DFT results

compound & system & functional & remark & result \\
\hline
amorphous SiO2 with 4.1 F atoms/nm² & C atom (bonded to 2 H, N and C) of intact adsorbed BuNH2, coverage 0.69 × 10¹⁴ cm⁻² & r²SCAN ΔSCF on r²SCAN+rVV10 geometries & not checked against measurements; one small patch, and a learned potential made the glass; the surface is metastable, as it has a lower form & core-level C 1s binding-energy shift (relative to C bonded to 2 H, N and C in gaseous BuNH2) 1.33 eV; initial-state part of the C 1s shift (relative to C bonded to 2 H, N and C in gaseous BuNH2) 2.21 eV; final-state (screening) part of the C 1s shift (relative to C bonded to 2 H, N and C in gaseous BuNH2) -0.88 eV \\
Si0.5Ge0.5(100)-(2×1), with one H on each dimer atom & C atom (in C4H10AlO; bonded to 3 H and C; one of 2 alike) of the adsorbed product of the step Si-H* + AlMe2(OiPr) → Si-AlMe(OiPr)* + CH4, coverage 0.82 per nm² & HSE06 ΔSCF on r²SCAN+rVV10 geometries & not checked against measurements; one random arrangement of the alloy; the product may have lower forms & C 1s ΔBE relative to C bound to 3 H and C in gas-phase DMAI -1.03 eV \\